TM run on monoclinic Mg₄PdBi (C2/c), (001)-oriented surface, film 7.9 angstroms in thickness (remark: doubtful: it includes the strain energy of another functional's geometry) finished: surface formation energy = 0.98 J/m²
r2SCAN+SOC run on trigonal Zr₂S (P-3m1), (11-20)-oriented surface, film 14.1 angstroms in thickness finished: work function φ = 3.27 eV